Simulation summary

According to transition-state theory on HSE06-D3(BJ)//r2SCAN+rVV10, the reaction La-O-H* + Zr(NMe2)4 → La-O-Zr(NMe2)3* + HNMe2 (next cycle's ligand exchange; following O-H* + LaCp3 → O-La(C5H5)2* + CpH and then O-La(C5H5)2* + H2O → O-La(C5H5)(OH)* + CpH and then O-La(C5H5)(OH)* + H2O → O-La(OH)2* + CpH; the grafted La is bonded to two O and two OH of the surface) on α-cristobalite SiO2(101) with 4.9 single silanols per nm² (1.63 nm² cell) (remark: r2SCAN+rVV10 missed its lab check on barriers; a barrierless path may exist; a lower path may exist; other bonds change too; the starting surface has a lower form) has a log10 of the first-order rate constant in s⁻¹ for barrier crossing from the adsorbed state at 100 °C of 0.9, a log10 of the first-order rate constant in s⁻¹ for barrier crossing from the adsorbed state at 200 °C of 3.2, a log10 of the first-order rate constant in s⁻¹ for barrier crossing from the adsorbed state at 300 °C of 4.8 and a log10 of the first-order rate constant in s⁻¹ for barrier crossing from the adsorbed state at 400 °C of 5.8.